Crystal & System & Method & Remark & Result \\
\hline
(101) surface of α-cristobalite SiO$_{2}$ with 4.9 Q³ silanols/nm² & band of the antisymmetric deformation of CH3 bonded to Si (6 modes per cell) at the reacting site before the step O-SiMe3* + BCl3 → O-BCl2* + SiMe3Cl (earlier: SiMe3(NMe2) binds at O-H and loses NMe2 as HNMe2), 1.6 nm² cell & r2SCAN+rVV10 & such values missed their lab check in r2SCAN+rVV10 & harmonic wavenumber (intensity-weighted mean) 1456 cm-1; harmonic wavenumber with D in place of H 1049 cm-1 \\
clean (2 × 1) Si(001) surface & band of the Si-B stretch of BH2 bonded to Si and Sn (one mode per cell) at the reacting site after the step BH3(g) → BH2* + H* (at the two atoms of one dimer (bare Si and bare Sn)), 2.4 nm² cell & rev-vdW-DF2 & the product may have lower forms & harmonic wavenumber 494 cm-1 \\
bare β-Si3N4(0001) & band of the N-C stretch of CH3 bonded to N (mixed with the C-C stretch of CH3 bonded to C; the lower in wavenumber of 2 such; one mode per cell) at the reacting site after the step Hf(NEtMe)4 → Hf(NEtMe)3* + NEtMe*, 1.5 nm² cell & rev-vdW-DF2 & such values missed their lab check in r2SCAN+rVV10; the product may have lower forms & harmonic wavenumber 968 cm-1 \\